Compound & System & Method & Remark & Photon energy at which the O K-edge absorption cross section first reaches 0.25 Mb [eV] & Center of gravity of the O K-edge absorption from 528 to 548 eV [eV] & Photon energy of the 1st of 3 absorption maxima at the oxygen K edge [eV] & O K-edge XAS peak position (peak 2 of 3) [eV] & Position of the 3rd of 3 oxygen K-edge X-ray absorption peaks [eV] \\
\hline
amorphous In-Ga-Zn oxide (In:Ga:Zn = 5:1:3) & O atom (neighbours In at 2.09 Å (which has 6 O), In at 2.11 Å (6 O), In at 2.24 Å (6 O), In at 2.25 Å (6 O)), defect-free, quenched sample 1, 1 eV broadening, energy scale calibrated to ZnO's measured peak & r2SCAN with a full core hole & such values missed their lab check; a learned potential made the glass & 531.62 & 538.58 & 533.1 & 538.0 & 541.5 \\
amorphous InGaZnO4 & O atom (of a hydroxyl; neighbours Ga at 1.88 Å (which has 4 O), Zn at 2.06 Å (5 O); H at 0.992 Å; 0.99 Å from the defect) at interstitial H (charge +1; as a hydroxyl; nearest metals Zn at 2.3 Å, Ga at 2.4 Å, Zn at 2.8 Å, In at 3.0 Å and Ga at 3.1 Å), 1 eV broadening, energy scale calibrated to ZnO's measured peak & r2SCAN with half a core hole & such values missed their lab check; a learned potential made the glass; the structure isn't a minimum in HSE06; includes a lasting rearrangement of the glass & 534.02 & 540.07 & 535.3 & 537.6 & 540.4 \\